Calculated properties

Compound & Symmetry & experimental value & Theory & Result \\
\hline
PtS & P42/mmc, No. 131 & a = 3.48, c = 6.11 Å (tetragonal, X-ray diffraction) & LDA & lattice constant a 3.445 Å; lattice constant c 6.048 Å \\
spinel-type K2CdC4N4 & - & a = 12.87 Å (H1_1 (spinel type), diffraction) & BEEF-vdW & lattice constant a 13.110 Å \\
CdCl2-type CoCl2 & - & a = 3.553, c = 17.41 Å (CdCl2 type, 298 K) & vdW-DF-cx & lattice constant a 3.454 Å; lattice constant c 17.315 Å \\
Mn5Si3-type Zr5Si3 & - & a = 7.886, c = 5.558 Å (Mn5Si3 type) & r²SCAN+D4 & lattice constant a 7.983 Å; lattice constant c 5.560 Å \\